Simulation summary

At the RPBE at r²SCAN's lattice level, Si on Hf's site next to interstitial N in monoclinic HfO2 (P21/c) (charge -1, at a 4-fold site of O, C1 symmetry, local vibrational mode: the highest of 4, mainly a stretch of O-N) (remark: its lab check passed, but had no case like this) shows an ω_harm of 956 cm-1.
According to r²SCAN, a CuInP2S6-type monolayer of CuInP2Se6 (in a form that is antipolar, with alternate rows of cells reversed, on the polar form's lattice) (remark: not checked against measurements) has an energy measured from the polar state of -29.7 meV per 10-atom cell.
At the rev-vdW-DF2//r²SCAN+rVV10 level, the reaction Si2H6(g) + H* → SiH3* + SiH4(g) (exchange with a surface group; the molecule's Si atom gives one of its own H atoms to the leaving group, and takes the surface's) at a surface Si atom on H-terminated Si(001)-(2×1) (in-plane supercell area 2.36 nm²) (remark: not checked against measurements) shows an energy barrier measured from the adsorbed state of 1.76 eV, an apparent activation energy (TS relative to the separated reactants) of 1.41 eV, an energy barrier of the reverse surface reaction, from adsorbed products of 1.86 eV and a ΔE‡_overall, largest rise from any state to a subsequent one, desorption step included of 1.76 eV.
At the ωB97M-V//ωB97X-D3(BJ) level, the gas-phase EI fragmentation IrHF₂ + e⁻ → [IrF₂]⁺ + H + 2e⁻ (remark: not checked against measurements) shows a reaction threshold energy from thermochemistry at 0 K of 13.32 eV.
According to harmonic transition-state theory on rev-vdW-DF2, Rh(CH₃)(CO)₂* + H* -> Rh(CO)₂* + CH₄* on Rh (111) (remark: this method missed its lab check on barriers) has a log10 of the forward rate constant in s⁻¹ at 200 °C, per site at unit coverages of 3.8, a log10 of the forward rate constant in s⁻¹ at 300 °C, per site at unit coverages of 5.7, a log10 of the forward rate constant in s⁻¹ at 400 °C, per site at unit coverages of 7.0 and a log10 of the reverse rate constant in s⁻¹ at 300 °C, per site at unit coverages of 3.3.
According to BEEF-vdW on rescaled rev-vdW-DF2 geometries, the Cl_Si defect in the topmost plane of the Si-terminated (110) surface of Mo₃Si (Cl moves off-site on relaxation) (remark: the same calculation in rev-vdW-DF2 missed its lab check on pure metals) has a Cl_Si defect formation energy with chemical potentials fixed by gas-phase HCl minus ½ H₂ for Cl and the elemental solid for Si of 0.60 eV and a segregation energy ΔE_seg referenced to a like site 3.2 Å beneath the surface (negative values favour this site) of -4.87 eV.
At the transition-state theory on optB88-vdW//r²SCAN+rVV10 level, the reaction Ru(EtCp)2 → C14H17Ru* + H* (by C-H scission; Ru(EtCp)2 = bis(ethylcyclopentadienyl)ruthenium) at a full inhibitor layer of ethanol (bound by EtOH → C2H5O* + ½ H2; 6.7 per nm²), less one molecule per cell, on bare W(110) (1.48 nm² cell, gas at 10 Pa) (remark: not checked against measurements; the reference layer relaxed to a lower form; with estimated vibrations) shows an activation energy for reaction out of the adsorbed state from the Arrhenius equation at 250 °C of 1.33 eV, a log10 of the forward rate constant from the adsorbed state (s⁻¹) at 250 °C of -0.1, a common logarithm of the rate coefficient for the reverse process (per second) at 250 °C of 6.9 and a log10 of the reactive sticking probability at 250 °C of -12.3.
According to harmonic transition-state theory on rev-vdW-DF2, the reaction N2H4* → 2 NH2* on Ru(0001) precovered with 1.3 PhEt per nm² (1.59 nm² cell, PhEt: ethylbenzene) (remark: this method missed its lab check on clean surfaces' barriers; any barrier to entering the layer is left out) has a base-10 logarithm of the reaction probability per incident gas molecule at 300 °C, if not blocked by the layer of 0.0.
At the HSE06 ΔSCF on r²SCAN geometries level, a Ga atom (neighbours O at 1.83, 1.86 and 1.89 Å; H at 1.61 Å; nearest metal In at 3.02 Å; 1.61 Å from the defect) at an O vacancy holding two H (charge 0; as two H on metals; the missing O was bonded to 1 In, 1 Ga and 1 Zn; nearest metals Zn at 1.9 Å, Ga at 1.9 Å, In at 2.3 Å, Zn at 3.4 Å and Zn at 3.5 Å) in amorphous 5:1:6 indium-gallium-zinc oxide (remark: not checked against measurements; a learned potential made the glass) shows a core-electron binding energy shift ΔCEBE of Ga 2p from the Ga mean in the defect-free film of 0.08 eV.
At the detailed balance with unit sticking on RPBE//rev-vdW-DF2 level, SiO adsorbed on CoSi(100) exposing both Co and Si atoms (remark: the same calculation in rev-vdW-DF2 missed its lab check on binding energies) shows a log10(k_des/s⁻¹) at 200 °C of -3.6, a log10(k_des/s⁻¹) at 300 °C of -0.1 and a log10(k_des/s⁻¹) at 400 °C of 2.3.
At the HSE06 on r²SCAN geometries level, an O atom (bonded to 4 In; 3.87 Å from the defect) at interstitial H (charge -1; as a hydroxyl; nearest metals In at 2.9 Å, In at 2.9 Å, In at 2.9 Å, In at 3.0 Å and In at 3.0 Å) in In₂O₃ (amorphous) (remark: such values missed their lab check; a learned potential made the glass; it may ionize in a larger cell; metals trap two of the electrons, and in HSE06 such forms are almost never as stable as charge +1; includes a lasting rearrangement of the glass) shows a NQCC C_Q for ¹⁷O of 1.60 MHz.
At the r²SCAN level, a S_{O}-C_{O} pair in α-quartz SiO₂ (in the q = 0 charge state) (remark: such values missed their lab check) shows an initial-state O 1s BE shift vs. pristine bulk (one atom at 2.7 Å from the defect center, lower-valued of 2 distinct environments there) of -0.23 eV, an O 1s BE(defective) − BE(pristine), initial state only, single atom, higher-valued of 2 kinds of site at 2.7 Å from the defect centre of 0.06 eV, an initial-state O 1s BE shift vs. pristine bulk (one atom, 2.9 Å from defect center) of -0.39 eV, an initial-state O 1s BE shift vs. pristine bulk (one atom, 3.0 Å from defect center) of -0.36 eV, an initial-state O 1s BE shift vs. pristine bulk (one atom, 3.1 Å from defect center) of -0.26 eV and an initial-state O 1s BE shift vs. pristine bulk (one atom, 3.2 Å from defect center) of -0.13 eV.
At the scalar-relativistic r²SCAN level, an isolated neutral Ga–Hg atom pair (classical trajectories on the repulsive branch of the lowest potential curve found, Hg impinging on stationary Ga, laboratory impact energy) (remark: not checked against measurements) shows a nuclear stopping cross section per target atom at a projectile energy of 388 eV of 714 eV Å², a nuclear stopping cross section per target atom at a projectile energy of 1163 eV of 1390 eV Å², a nuclear stopping cross section per target atom at a projectile energy of 3877 eV of 2600 eV Å² and a nuclear stopping cross section per target atom at a projectile energy of 11631 eV of 4330 eV Å².
According to r²SCAN, an Ru(0001)/a-Ta₂ON/Ru(0001) sandwich with a roughly 10 Å melt-quenched Ta₂ON layer between hcp Ru electrodes (small samples, N = 3, lowest-energy one taken, film stack named from the bottom layer upward, close-packed directions parallel) (remark: this method missed its lab check; a learned potential made the glass) has a W_sep,rigid at the weakest cut of 3.50 J/m2, a W_sep (relaxed) at the weakest rigid cut of 2.22 J/m2, an unrelaxed separation work between the underlying Ru and the Ta₂ON of 6.30 J/m2 and an unrelaxed Wad, Ta₂ON/upper Ru of 5.79 J/m2.
At the rev-vdW-DF2//r²SCAN+rVV10 level, SiH3 adsorbed on hydroxylated monoclinic ZrO2(-111), with 4.5 bridging OH per nm² (coverage 0.75 per nm², intact) (remark: not checked against measurements; a bond of the surface opens) shows an E_ads (negative for stable adsorption) of -1.30 eV.
According to PW6B95-D3(BJ)//ωB97X-D3(BJ), an intermediate formed en route from SiH₃N(CH₃)₂ and SiHCl₃ to SiH₃SiCl₃ and HN(CH₃)₂ in the gas phase (singlet, of the bonds that change in the reaction only the original Si-N and the new H-N are present) (remark: not checked against measurements) has a 298 K enthalpy referenced to the isolated reactants of 76.8 kJ mol⁻¹.